First-principles data

Within HSE06 + SOC, electrons in LaScGeO5 (C2/c) is found to have a Seebeck coefficient at 300 K (doping 1e+18 per cm³) of -397 μV/K, a Seebeck coefficient at 300 K (doping 1e+19 per cm³) of -206 μV/K and a Seebeck coefficient at 300 K (doping 1e+20 per cm³) of -68 μV/K. Sr2La2O5 (Cmce) was studied in r2SCAN, where its highest polar longitudinal frequency equals 553 cm-1.